Simulation summary

Within r2SCAN meta-GGA, H interstitial in amorphous In-Al-Zn-O (In:Al:Zn = 3:1:2) (O-In2Zn1 sites, averaged) (remark: a learned potential made the glass; not checked against measurements) is found to have an energy relative to the average O site (charge +1) of -0.39 eV.